DFT results

Formula  Space group  System  Theory  d_NN(Ta–O) at q = -3 [Å]  Ta off-site displacement, q = -3 [Å]
HfZrO4  Cmmm  Ta on Hf's site  DD-RSH-CAM  2.00  0.37